Computed values

Calculations on Zr diffusion along the Σ5 (210)[001] symmetric tilt grain boundary in fcc Cu with r2SCAN (remark: this method missed its lab check; may depend on the cell's width) yield an energy barrier for migration along [1-20] of the pair formed by Zr on a Cu site and a Cu vacancy of 2.04 eV and a diffusion barrier of the Zr interstitial or interstitialcy along [001] of 1.44 eV.